gaseous CH2Br2, name: dibromomethane by ωB97M-V//ωB97X-D3(BJ) => Br 4p character of the vertically ionized orbital 100 %, RMS radius of the orbital vacated by vertical ionization 2.0 Å
gaseous GaBr3(OMe2), name: tribromo(dimethyl ether)gallium by ωB97M-V//ωB97X-D3(BJ) => Br 4p character of the vertically ionized orbital 100 %, RMS radius of the orbital vacated by vertical ionization 2.3 Å
gaseous AlCl2Br, name: bromodichloroaluminium by ωB97M-V//ωB97X-D3(BJ) => Br 4p character of the vertically ionized orbital 80 %, Cl 3p character of the vertically ionized orbital 19 %, RMS radius of the orbital vacated by vertical ionization 1.9 Å
gaseous CoClBr2, name: dibromochlorocobalt by ωB97M-V//ωB97X-D3(BJ) => Br 4p character of the vertically ionized orbital 85 %, Cl 3p character of the vertically ionized orbital 14 %, RMS radius of the orbital vacated by vertical ionization 2.4 Å